DFT results

formula & system & functional & remark & result \\
\hline
clean (0001) surface of ruthenium & reaction Hf(NEtMe)4 → C12H31HfN4* + H* (by C-H scission; Hf(NEtMe)4 = tetrakis(ethylmethylamido)hafnium) at a full inhibitor layer of acetylacetone (enol) (bound by Hacac → C5H7O2* + ½ H2; 2.5 per nm²), 1.57 nm² cell & optB88-vdW//r²SCAN+rVV10 & not checked against measurements; an unconfirmed saddle; the inhibitors move aside, over an unknown barrier & apparent activation energy relative to the separated reactants 0.40 eV; E$_{TS}$ − E$_{IS}$, with the adsorbed state as initial state (IS) 1.82 eV; ΔE‡ shift of the TS level by the inhibitor (inhibited − uninhibited, best site on each) 3.03 eV \\
amorphous Si$_{3}$N$_{4}$ with 4.3 NH$_{2}$ and 4.3 NH per 100 Å² of surface & reaction [C5H8O2]H* + RuO4 → [C5H8O2]ORuO2(OH)* at a full inhibitor layer of pivalic acid (bound by tBuCOOH + NH2* → C5H9O2* + NH3; 3.4 per nm²), less one molecule per cell,, 1.16 nm² cell & HSE06-D3(BJ)//r²SCAN+rVV10 & not checked against measurements; an unconfirmed saddle; its edge-sharing tetrahedra may be unusually reactive; one patch of a glass that a learned potential made; the slab has a lower form & apparent activation energy relative to the separated reactants 0.50 eV; E$_{TS}$ − E$_{IS}$, with the adsorbed state as initial state (IS) 1.18 eV \\
methylated amorphous SiO2 (a model of SiOCH), with 2.8 Si-CH3 and 1.4 OH per nm² & reaction O-[C10H23Si]* + Ru(EtCp)2 → O-Ru(EtCp)* + [C10H23Si]EtCp (Ru(EtCp)2 = bis(ethylcyclopentadienyl)ruthenium) at a full inhibitor layer of (dimethylamino)dimethyl(octyl)silane (bound by SiMe2(nOct)(NMe2) + H* → SiC10H23* + C2H7N; 0.7 per nm²), 1.45 nm² cell & optB88-vdW//r²SCAN+rVV10 & not checked against measurements; a higher saddle may lie on the way; from a constrained structure, not a true saddle; one patch of a glass that a learned potential made; the slab may have a lower form & apparent activation energy relative to the separated reactants 2.52 eV; E$_{TS}$ − E$_{IS}$, with the adsorbed state as initial state (IS) 3.45 eV \\
clean (110) surface of tungsten & reaction Mo(PhEt)2 → C16H19Mo* + H* (by C-H scission; Mo(PhEt)2 = bis(ethylbenzene)molybdenum) at a full inhibitor layer of (dimethylamino)trimethylsilane (bound by SiMe3(NMe2) → SiC5H14N* + ½ H2; 2.0 per nm²), 1.48 nm² cell & r²SCAN+rVV10 & not checked against measurements; a structure isn't fully relaxed; an unconfirmed saddle; other bonds change too; the inhibitors move aside, over an unknown barrier & apparent activation energy relative to the separated reactants 0.41 eV; ΔE‡ shift of the TS level by the inhibitor (inhibited − uninhibited, best site on each) 4.32 eV \\
amorphous HfO2 with 6.7 OH per nm² & reaction [C5H7O2]* + Hf(NMe2)4 → NMe2* + [C5H7O2]Hf(NMe2)3* (Hf(NMe2)4 = tetrakis(dimethylamido)hafnium) at a full inhibitor layer of acetylacetone (enol) (bound by Hacac + OH* → C5H7O2* + H2O; 3.3 per nm²), less one molecule per cell,, 1.19 nm² cell & HSE06-D3(BJ)//r²SCAN+rVV10 & not checked against measurements; from a constrained structure, not a true saddle; one patch of a glass that a learned potential made; the constraint may raise the top & apparent activation energy relative to the separated reactants 1.22 eV; E$_{TS}$ − E$_{IS}$, with the adsorbed state as initial state (IS) 2.04 eV \\
clean (100) surface of TiN & reaction [C8H10N]* + Ru(EtCp)2 → EtCp* + [C8H10N]Ru(EtCp)* (Ru(EtCp)2 = bis(ethylcyclopentadienyl)ruthenium) at a full inhibitor layer of N,N-dimethylaniline (bound by PhNMe2 → C8H10N* + ½ H2; 2.2 per nm²), less one molecule per cell,, 1.78 nm² cell & rev-vdW-DF2//r²SCAN+rVV10 & not checked against measurements; from a constrained structure, not a true saddle; its electronic state is in doubt & apparent activation energy relative to the separated reactants 4.40 eV; E$_{TS}$ − E$_{IS}$, with the adsorbed state as initial state (IS) 5.60 eV \\
amorphous Al$_{2}$O$_{3}$ with 7.2×10¹⁴ OH/cm² & reaction O-H* + AlMe3 → O-AlMe2* + CH4 (AlMe3 = trimethylaluminium) at a full inhibitor layer of (dimethylamino)trimethylsilane (bound by SiMe3(NMe2) + H* → SiC3H9* + C2H7N; 2.7 per nm²), less one molecule per cell,, 1.11 nm² cell & optB88-vdW//r²SCAN+rVV10 & not checked against measurements; one patch of a glass that a learned potential made; the slab has a lower form & apparent activation energy relative to the separated reactants -1.64 eV; E$_{TS}$ − E$_{IS}$, with the adsorbed state as initial state (IS) 0.21 eV; ΔE‡ shift of the TS level by the inhibitor (inhibited − uninhibited, best site on each) -0.16 eV; reaction energy with the products still adsorbed, referenced to the separated reactants -3.76 eV; ΔE, separated reactants → separated products -3.41 eV \\